According to transition-state theory on optB88-vdW//r²SCAN+rVV10, the reaction O-H* + HfCp(NMe2)3 → O-Hf(C5H5)(NMe2)2* + HNMe2 (HfCp(NMe2)3 = (cyclopentadienyl)tris(dimethylamido)hafnium) at a full inhibitor layer of bis(dimethylamino)dimethylsilane (bound by SiMe2(NMe2)2 + H* → SiC4H12N* + C2H7N; 2.1 per nm²) on amorphous SiO2 with 4.1 OH per nm² (1.45 nm² cell, gas at 10 Pa) (remark: not checked against measurements; an unconfirmed saddle; includes a rearrangement of the surface; one patch of a glass that a learned potential made; the slab has a lower form; with estimated vibrations) has a log10 of the net rate per site in s⁻¹ at 150 °C, ignoring competing reactions of -2.3, a log10 of the net rate per site in s⁻¹ at 250 °C, ignoring competing reactions of -3.0 and a log10 of the net rate per site in s⁻¹ at 350 °C, ignoring competing reactions of -3.3. According to transition-state theory on ωB97M-V//r²SCAN+rVV10, the reaction N-H* + Ru(EtCp)2 → N-Ru(EtCp)* + EtCpH (Ru(EtCp)2 = bis(ethylcyclopentadienyl)ruthenium) at a full inhibitor layer of pivalic acid (bound by tBuCOOH + NH2* → C5H9O2* + NH3; 3.4 per nm²), less one molecule per cell, on amorphous Si3N4 with 4.3 NH2 and 4.3 NH per nm² (1.16 nm² cell, gas at 10 Pa) (remark: not checked against measurements; a higher saddle may lie on the way; its edge-sharing tetrahedra may be unusually reactive; one patch of a glass that a learned potential made; the slab has a lower form; with estimated vibrations) has a log10 of the net rate per site in s⁻¹ at 150 °C, ignoring competing reactions of -41.4, a log10 of the net rate per site in s⁻¹ at 250 °C, ignoring competing reactions of -33.7 and a log10 of the net rate per site in s⁻¹ at 350 °C, ignoring competing reactions of -28.5. At the transition-state theory on optB88-vdW//r²SCAN+rVV10 level, the reaction [C4H9O3P]H* + RuO4 → [C4H9O3P]ORuO2(OH)* at a full inhibitor layer of butylphosphonic acid (bound by BuPO3H2 → PC4H10O3* + ½ H2; 5.4 per nm²) on Cu(111) (clean surface) (1.48 nm² cell, gas at 10 Pa) (remark: not checked against measurements; the adsorbed precursor is ionized, so this holds only at about one per cell; with estimated vibrations) shows a log10 of the net rate per site in s⁻¹ at 150 °C, ignoring competing reactions of -6.4, a log10 of the net rate per site in s⁻¹ at 250 °C, ignoring competing reactions of -5.1 and a log10 of the net rate per site in s⁻¹ at 350 °C, ignoring competing reactions of -4.3. At the transition-state theory on HSE06-D3(BJ)//r²SCAN+rVV10 level, the reaction O-H* + AlMe2(OiPr) → O-AlMe(OiPr)* + CH4 (AlMe2(OiPr) = isopropoxodimethylaluminium) on amorphous HfO2 with 6.7 OH per nm² (1.19 nm² cell, gas at 10 Pa) (remark: r2SCAN+rVV10 missed its lab check on sticking probabilities; includes a rearrangement of the surface; one patch of a glass that a learned potential made; with estimated vibrations) shows a log10 of the net rate per site in s⁻¹ at 150 °C, ignoring competing reactions of 1.3, a log10 of the net rate per site in s⁻¹ at 250 °C, ignoring competing reactions of 3.4, a log10 of the net rate per site in s⁻¹ at 350 °C, ignoring competing reactions of 4.2 and a log10 of the net rate per site in s⁻¹ at 450 °C, ignoring competing reactions of 4.3. According to transition-state theory on r²SCAN+rVV10, the reaction AlEt3 → AlEt2* + Et* (AlEt3 = triethylaluminium) at a full inhibitor layer of (dimethylamino)trimethylsilane (bound by SiMe3(NMe2) → SiC5H14N* + ½ H2; 1.9 per nm²) on Ru(0001) (clean surface) (1.57 nm² cell, gas at 10 Pa) (remark: not checked against measurements; from a constrained structure, not a true saddle; the inhibitors move aside, over an unknown barrier; the product can fall back, so it assumes a further step that takes 1 s; the top may be a constrained point on the way into the layer; with estimated vibrations) has a log10 of the net rate per site in s⁻¹ at 150 °C, ignoring competing reactions of -1.7, a log10 of the net rate per site in s⁻¹ at 250 °C, ignoring competing reactions of -1.9 and a log10 of the net rate per site in s⁻¹ at 350 °C, ignoring competing reactions of -3.7. According to transition-state theory on HSE06-D3(BJ)//r²SCAN+rVV10, the reaction O-[C4H12NSi]* + MoOCl4 → O-MoOCl3* + [C4H12NSi]Cl at a full inhibitor layer of bis(dimethylamino)dimethylsilane (bound by SiMe2(NMe2)2 + H* → SiC4H12N* + C2H7N; 1.8 per nm²), less one molecule per cell, on amorphous Al2O3 with 7.2 OH per nm² (1.11 nm² cell, gas at 10 Pa) (remark: not checked against measurements; an unconfirmed saddle; one patch of a glass that a learned potential made; other bonds change too; the slab has a lower form; with estimated vibrations) has a log10 of the net rate per site in s⁻¹ at 250 °C, ignoring competing reactions of 4.0, a log10 of the net rate per site in s⁻¹ at 400 °C, ignoring competing reactions of 3.3 and a log10 of the net rate per site in s⁻¹ at 550 °C, ignoring competing reactions of 2.5. According to transition-state theory on optB88-vdW//r²SCAN+rVV10, the reaction [C5H7O2]* + Mo(NtBu)2(NMe2)2 → NMe2* + [C5H7O2]Mo(NtBu)2(NMe2)* (Mo(NtBu)2(NMe2)2 = bis(tert-butylimido)bis(dimethylamido)molybdenum) at a full inhibitor layer of acetylacetone (enol) (bound by Hacac → C5H7O2* + ½ H2; 3.4 per nm²), less one molecule per cell, on clean (100) surface of TiN (1.78 nm² cell, gas at 10 Pa) (remark: not checked against measurements; an unconfirmed saddle; other bonds change too; with estimated vibrations) has a log10 of the net rate per site in s⁻¹ at 150 °C, ignoring competing reactions of -30.6, a log10 of the net rate per site in s⁻¹ at 250 °C, ignoring competing reactions of -26.1 and a log10 of the net rate per site in s⁻¹ at 350 °C, ignoring competing reactions of -23.1. According to transition-state theory on r²SCAN+rVV10, the reaction HfCp(NMe2)3 → Hf(C5H5)(NMe2)2* + NMe2* (HfCp(NMe2)3 = (cyclopentadienyl)tris(dimethylamido)hafnium) at a full inhibitor layer of pyridine (bound by pyridine → C5H4N* + ½ H2; 4.7 per nm²), less one molecule per cell, on W(110) (clean surface) (1.48 nm² cell, gas at 10 Pa) (remark: not checked against measurements; a structure isn't fully relaxed; from a constrained structure, not a true saddle; the final products' energy is unknown; the inhibitors move aside, over an unknown barrier; with estimated vibrations) has a log10 of the net rate per site in s⁻¹ at 150 °C, ignoring competing reactions of -32.6, a log10 of the net rate per site in s⁻¹ at 250 °C, ignoring competing reactions of -27.8 and a log10 of the net rate per site in s⁻¹ at 350 °C, ignoring competing reactions of -24.4. At the transition-state theory on r²SCAN+rVV10 level, the reaction Hf(NMe2)4 → C8H23HfN4* + H* (by C-H scission; Hf(NMe2)4 = tetrakis(dimethylamido)hafnium) at a full inhibitor layer of aniline (bound by aniline → C6H6N* + ½ H2; 2.6 per nm²), less one molecule per cell, on bare Mo(110) (1.54 nm² cell, gas at 10 Pa) (remark: not checked against measurements; assumes that the H is carried off; with estimated vibrations) shows a log10 of the net rate per site in s⁻¹ at 150 °C, ignoring competing reactions of 3.1, a log10 of the net rate per site in s⁻¹ at 250 °C, ignoring competing reactions of 1.3 and a log10 of the net rate per site in s⁻¹ at 350 °C, ignoring competing reactions of 0.2.